Calculated properties

According to HSE06, RbCaSbI6 (P312) (+1.5% biaxial strain in the (0001) plane) has an out-of-plane strain normal to (0001) of -2.233 %.